Ag diffusion along the Σ5(310)[001] symmetric tilt GB in bcc Mo was studied in RPBE (remark: the same calculation in r2SCAN missed its lab check), where its energy barrier for Ag interstitial or interstitialcy migration along [001] equals 0.59 eV and its energy barrier for Ag interstitial or interstitialcy migration along [1-30] equals 0.89 eV.